Computed values

am-InGaZnO4, O atom (bonded to 1 In, 1 Ga and 2 Zn; 3.83 Å from the defect) at interstitial H (charge -1; as a hydroxyl; nearest metals Ga at 2.6 Å, Ga at 2.7 Å, In at 2.9 Å, Ga at 3.0 Å and Ga at 3.4 Å)
functional: r2SCAN
remark: such values missed their lab check; a learned potential made the glass; metals trap two of the electrons, and in HSE06 such forms are almost never as stable as charge +1; includes a lasting rearrangement of the glass
quadrupole coupling C_Q of ¹⁷O: 3.77 MHz
field-gradient asymmetry η: 0.78

amorphous In-Ga-Zn oxide (In:Ga:Zn = 1:4:1), Zn atom (bonded to 4 O; 3.63 Å from the defect) at interstitial H (charge -1; as H on metal; nearest metals Zn at 1.7 Å, In at 1.8 Å, Ga at 2.8 Å, Ga at 2.9 Å and Ga at 3.4 Å)
functional: HSE06 on r2SCAN geometries
remark: such values missed their lab check; a learned potential made the glass; usually not the lowest form at this charge
quadrupole coupling C_Q of ⁶⁷Zn: -19.1 MHz

bare Pd(111) surface, surface Pd atom (bonded to 9 Pd, and to Ti of the adsorbate; level with the adsorbate-free surface's top heavy atom; one of 3 alike) beside the adsorbed product of the step TiCl4 → TiCl3* + Cl*, adsorbate coverage of 0.95 per nm²
functional: r2SCAN on r2SCAN+rVV10 geometries
remark: the product may have lower forms
Bader charge of Pd (ground state): -0.13 e
Bader charge of Pd (with the core hole, counting its charge): 0.09 e

bare MgO(100), ordered monolayer of the thiol C12H26S (R-SH → RS* + H*, R = dodecyl, H* on a surface anion), 3.79 molecules per nm², 1 per cell
functional: BEEF-vdW on rev-vdW-DF2 geometries
remark: not checked against measurements; protons moved, so the layer isn't quite the equation's product
reaction energy per molecule (from the uncoated surface and the gas, negative if favourable): -1.10 eV

SiC (P63mc), Nb on the Si sublattice at the C-terminated core of the Frank partial dislocation of vacancy character, 4H polytype, b = 1/4[0001], ξ along ⟨11-20⟩, faulted (0001) plane, lowest-energy core among those searched, 12.3 Å line length per defect
functional: r2SCAN
remark: not checked against measurements
transition level above the bulk valence band (+1/0, at the core): 1.27 eV
transition level above the bulk valence band (+1/0, in the bulk): 1.78 eV
transition level above the bulk valence band (0/-1, in the bulk): 2.43 eV

amorphous In-Zn-O with In:Zn = 1:5, O atom (neighbours Zn at 1.98 Å (which has 4 O), In at 2.05 Å (4 O), In at 2.07 Å (5 O); 2.35 Å from the defect) at an O vacancy (charge +2; the missing O was bonded to 2 In and 2 Zn; nearest metals In at 2.4 Å, In at 2.5 Å, Zn at 2.6 Å, Zn at 2.6 Å and Zn at 3.4 Å), convolved with a 1 eV broadening function, energies calibrated on the observed peak of ZnO
functional: r2SCAN with a full core hole
remark: such values missed their lab check; a learned potential made the glass
onset of the O K-edge absorption (where the cross-section reaches 0.25 Mb): 531.29 eV
centroid of the O K-edge absorption (over 528 to 548 eV): 538.21 eV
peak energy of the O K-edge absorption (1st of 2 peaks): 532.5 eV
peak energy of the O K-edge absorption (2nd of 2 peaks): 541.1 eV

reaction Al(CH3CH(CH2)CH3)Cl* → AlCl* + CH3CH(CH2)CH3* on Al/Cu-terminated η2-CuAl(001) (axes b < c < a)
functional: RPBE//rev-vdW-DF2
remark: the saddle has no imaginary mode on a rigid slab
activation barrier from the adsorbed reactant: 0.75 eV

intermediate in the aqueous cleavage of the Si-F bond of Si(OH)3-F by acid hydrolysis with H3O⁺, no further explicit waters, etchant at 1 mol/L, associative path; at this point: adduct
functional: ωB97M-V/SMD//B3LYP-D4
Si-F Wiberg bond order (bond to the leaving group): 0.62
intrinsic atomic orbital charge on the central Si: 1.99 e
intrinsic atomic orbital charge on the leaving F: -0.58 e

diamond-cubic Ge (Fd-3m), Sb substitutional complexed with a lattice vacancy, at the measured lattice, charge 0, spin 1/2, about Cs symmetry, nucleus: Ge with 4 Ge at 2.45 to 2.46 Å, 4.09 Å from the atom with the most spin, mean of 2 alike
functional: r2SCAN on HSE06 geometries
remark: the isotropic part lacks core polarization
isotropic ⁷³Ge hyperfine coupling a: -15.3 MHz
axial ⁷³Ge hyperfine coupling b (A∥ = a + 2b): -2.13 MHz

Ti(CH3)Cl3 adsorbed on Si-terminated C54-TiSi2(111) precovered with 10.3 Cl per nm², 1.36 nm² cell
functional: rev-vdW-DF2
remark: this method missed its lab check on clean surfaces; the surface itself rearranges; the layer rearranges into a lower form than its reference; it may split as it lands; an adsorbed state may be short-lived; the layer has a lower arrangement that the search missed; may include a further rebuilding of the surface; it binds differently on the clean surface
change in adsorption energy from the clean surface (positive if weaker): 0.69 eV

interstitial Be in p-OSG (SiCOH), CH3/Si = 2/3, Fermi energy at midgap
functional: HSE06 on r2SCAN geometries
remark: not checked against measurements; the glass is a bond-switching model; no lower charge was tried
most stable charge state: 0.00 e

amorphous Ga-Zn oxide (Ga:Zn = 1:2), O atom (neighbours Ga at 1.84 Å (which has 4 O), Ga at 1.84 Å (4 O), Ga at 1.96 Å (5 O)), defect-free, quenched sample 4, 1 eV broadening, energy scale calibrated to ZnO's measured peak
functional: r2SCAN with half a core hole
remark: not checked against measurements; a learned potential made the glass
peak cross-section of the O K-edge absorption (1st of 2 peaks): 1.18 Mb
peak cross-section of the O K-edge absorption (2nd of 2 peaks): 0.78 Mb

B4 ZnO, Ag atom occupying a Zn lattice site complexed with a Ga atom occupying a Zn lattice site, charge +1, spin 1/2, about C1 symmetry, nucleus: Zn with 4 O at 1.96 to 1.99 Å, 3.08 Å from the atom with the most spin
functional: r2SCAN on HSE06 geometries
remark: the isotropic part lacks core polarization
isotropic ⁶⁷Zn hyperfine coupling a: -6.84 MHz
axial ⁶⁷Zn hyperfine coupling b (A∥ = a + 2b): 1.12 MHz

wurtzite AlN (P63mc), Ga on Al's site next to Zn on Al's site, charge -1, atom: N with 2 Al at 1.84 Å, 1 Ga at 1.91 Å and 1 Zn at 2.01 Å, 1.9 Å from the defect
functional: PBEsol ΔSCF on r2SCAN geometries
remark: such values missed their lab check
core-level N 1s binding-energy shift (relative to the perfect crystal): -0.86 eV

a regular Si-Si bond with added H and F near the interface of SiO2 on Si0.75Ge0.25(001) strained to Si, 1.6 Å into the Si0.75Ge0.25 from interface 1
functional: r2SCAN
remark: one site in one model; its depth differs with its charge; this method missed its lab check
Si-H bond length (charge state 0): 1.492 Å
harmonic Si-H stretch wavenumber (charge state 0): 2140 cm-1
anharmonic Si-H stretch wavenumber (charge state 0): 2060 cm-1
harmonic Si-D stretch wavenumber (charge state 0): 1540 cm-1
anharmonic Si-D stretch wavenumber (charge state 0): 1498 cm-1

H at a subsurface interstitial site of Ru(10-11), 1.5 H/nm², most stable site at depth ≤ 2.15 Å
functional: rev-vdW-DF2
remark: this method missed its lab check on pure metals
absorption energy (H taken from gaseous ½ H2, negative if exothermic): 0.47 eV
energy relative to H on the surface: 1.09 eV